[r2SCAN meta-GGA] amorphous InGaZnO4 of low density (5.53 g/cm³), O atom (bonded to 1 In, 1 Ga and 2 Zn; 3.86 Å from the defect) at interstitial H (charge +1; as a hydroxyl; nearest metals Ga at 2.4 Å, In at 2.7 Å, Ga at 2.8 Å, Zn at 2.9 Å and In at 3.5 Å) (remark: not checked against measurements; a learned potential made the glass; without the cell's charged background, about 0.2 eV higher per unit of positive charge; with the core hole its sign may differ): initial-state oxygen 1s core-electron binding energy minus its mean value in the film without defects = 0.40 eV, ΔE_B(O 1s, initial state) with respect to the same site in the defect-free cell = -0.11 eV
[r2SCAN meta-GGA] amorphous In-Ga-Zn-O (In:Ga:Zn = 4:2:3), O atom (bonded to 2 In and 2 Zn; 3.38 Å from the defect) at an O vacancy holding one H (charge -1; as H on metal; the missing O was bonded to 1 In, 1 Ga and 2 Zn; nearest metals In at 1.4 Å, In at 2.1 Å, In at 2.1 Å, Zn at 3.0 Å and Ga at 3.4 Å) (remark: not checked against measurements; a learned potential made the glass; metals trap two of the electrons, and in HSE06 such forms are almost never as stable as charge +1; without the cell's charged background, about 0.2 eV higher per unit of positive charge; with the core hole its sign may differ): initial-state oxygen 1s core-electron binding energy minus its mean value in the film without defects = -0.46 eV, ΔE_B(O 1s, initial state) with respect to the same site in the defect-free cell = -0.11 eV